When a surface O atom (bonded to Si, and to Fe of the adsorbate; 0.3 Å below the adsorbate-free surface's top heavy atom) beside the adsorbed product of the step O-Fe(C5H5)* + H2O → O-Fe(OH)* + CpH (earlier: FeCp2 binds at O-H and loses Cp as CpH) on α-cristobalite SiO2(101) surface with 4.9 single silanol groups per nm² (surface coverage 0.61 nm⁻²) is calculated with r²SCAN+rVV10 (remark: the product may have lower forms), the bond length O-Si is 1.59 Å and the bond length O-Fe (to the adsorbate) is 1.83 Å.